formula  symmetry  case  functional  remark  result
MoS2Se2W  P-6m2, no. 187  under uniaxial strain of +1% in the [1-100] direction  GFN1-xTB (tight binding)  doubtful: it relaxed to a cell whose proportions differ from the given one's by over 8%  energy difference ΔE with respect to the unstrained lattice 0.873 meV per atom; axial stress under uniaxial loading (tensile positive) 1.522 GPa
LaLuO3  P3m1, no. 156  -1% biaxial strain parallel to (0001)  PET-OMat-S (machine-learned potential)  -  energy difference ΔE with respect to the unstrained lattice 2.384 meV per atom; average in-plane stress (tensile positive) -2.623 GPa
InGa4Sb5  R3m  -0.5% uniaxial strain along [0001]  LDA  -  energy difference ΔE with respect to the unstrained lattice 0.221 meV per atom; axial stress under uniaxial loading (tensile positive) -0.476 GPa
Hf2O8TiZr  P-42m, no. 111  biaxially strained by +2.4% in the (001) plane, cell otherwise fixed  PW91  -  energy difference ΔE with respect to the unstrained lattice 19.11 meV per atom; average in-plane stress (tensile positive) 10.95 GPa
ordered Hf0.25Ti0.75O2  Pmmm, no. 47  under uniaxial strain of +1.6% in the [010] direction  r2SCAN  -  energy difference ΔE with respect to the unstrained lattice 3.276 meV per atom; axial stress under uniaxial loading (tensile positive) 6.265 GPa
2H-CuInO2  P63/mmc  +1.6% biaxial strain in the (11-20) plane, other dimensions held  PBEsol  -  energy difference ΔE with respect to the unstrained lattice 7.255 meV per atom; average in-plane stress (tensile positive) 5.396 GPa
Mo3N4Ti  P2/m, no. 10  biaxially strained by -2.4% in the (100) plane, cell otherwise fixed  MACE-MPA-0 (machine-learned potential)  -  energy difference ΔE with respect to the unstrained lattice 35.31 meV per atom; average in-plane stress (tensile positive) -25.68 GPa
MgO3Zn2  P3m1, no. 156  biaxially strained by +1.5% in the (0001) plane, cell otherwise fixed  PBEsol  -  energy difference ΔE with respect to the unstrained lattice 4.815 meV per atom; average in-plane stress (tensile positive) 4.509 GPa
Al5Ni  C2/m, no. 12  +1.5% biaxial strain parallel to (001)  PET-OMat-S (machine-learned potential)  -  energy difference ΔE with respect to the unstrained lattice 2.057 meV per atom; average in-plane stress (tensile positive) 1.443 GPa
rutile O2Sn  P42/mnm, no. 136  under uniaxial strain of -1% in the [001] direction  rigid-ion Morse (force field)  -  energy difference ΔE with respect to the unstrained lattice 1.344 meV per atom; axial stress under uniaxial loading (tensile positive) -3.593 GPa
HfO4W  P4/mmm, no. 123  under uniaxial strain of +0.75% in the [001] direction  MACE-MPA-0 (machine-learned potential)  -  energy difference ΔE with respect to the unstrained lattice 0.912 meV per atom; axial stress under uniaxial loading (tensile positive) 3.595 GPa
Al2InP3  Pmm2, no. 25  biaxially strained by -3.6% in the (010) plane, cell otherwise fixed  MACE-MPA-0 (machine-learned potential)  -  energy difference ΔE with respect to the unstrained lattice 40.49 meV per atom; average in-plane stress (tensile positive) -8.455 GPa